zinc-blende GeSi, Ni at an interstitial site (Ni_{i}), ordered model, charge q = 0; DFT (PBEsol) (remark: rough, as an atom is too loosely held to be harmonic); stretching force constant between Ni and Si (the 3 nearest Si) 3.8 eV/Å²; stretching force constant between Ni and Ge (the 3 nearest Ge) 3.1 eV/Å²; stretching force constant between Ni and Si (the 4th nearest Si) -0.2 eV/Å²